When lanthanum cobalt aluminum oxide (LaCo2AlO5) in P1, No. 1 is calculated with r²SCAN+U, the volume per atom is 10.6 Å^3/atom.
When lanthanum copper oxide (LaCu3O6) in P31m, No. 157 is calculated with r2SCAN, the volume per atom is 11.9 Å^3/atom.
When In2SiSe5 in P-1, No. 2 is calculated with r²SCAN+rVV10, the volume per atom is 28.0 Å^3/atom.
We ran r²SCAN+rVV10 on Y2ZrGeTe6 in P2, No. 3 and found that its volume per atom is 32.7 Å^3/atom.